Calculated properties

rhombohedral Pt$_3$CaSrO$_8$ (R3m) by vdW-DF-cx (remark: doubtful: it includes the strain energy of another functional's geometry) -> ΔH$_{mix}$ relative to Ca$_2$Pt$_3$O$_8$ (R-3m) and Sr$_2$Pt$_3$O$_8$ (R-3m) 4.847 meV atom⁻¹